First-principles data

crystal & symmetry & method & remark & electron effective mass m* [m_0] \\
\hline
TeAsBr & P3m1 & BEEF-vdW & - & 0.24 \\
BaCdPt2O6 & Amm2 & DFT (PBEsol) & - & 1.18 \\
ZnGaAlSeS2Te & P1 & DFT (PBEsol) & doubtful & 0.20 \\
CdMn$_2$SnO$_6$ & R3 & DFT (PBEsol) & doubtful & 0.93 \\